H interstitial in amorphous In-Si-O (In:Si = 14:1), mean value over the sites
functional: HSE06 (relaxed in HSE06)
remark: a learned potential made the glass; probably too shallow; leaves out levels buried in the valence band, so may be too shallow
filled Kohn-Sham level of H relative to the conduction band minimum (charge -1): -1.57 eV